DFT results

At the HSE12 level, a two-dimensional (2D) nanosheet of Zr2Sn2S7Se (space group Pm) (1L nanosheet) shows an electron affinity χ of 5.9 eV.
At the PBEsol level, the (101) surface of Pt2Pd3Cu (space group P4/mmm) (10.7 Å film) shows an electron work function of 5.0 eV.
At the LDA level, a sheet of BiTe2Br4 (space group P-1) (1 layer) shows an electron affinity χ of 5.4 eV.
According to mTASK, a neutral nitrogen monovacancy (4-fold site) in RbCaH6N3 (space group C2/c) (44-atom host supercell) has a calculated largest E_g near the Fermi energy of 4.222 eV and a calculated energy separation between the highest filled and lowest empty states of 0.923 eV.